Calculated properties

DD-RSH-CAM predicts that Be on As's site in α-As2Te3 (C2/m) (on the 4i site with 6 Te neighbours at a mean 2.87 Å) (remark: this charge state isn't settled) has a nearest-neighbour Be–Te distance, charge state -1 of 2.41 Å and an off-centre displacement of the Be atom at charge -1 of 0.80 Å.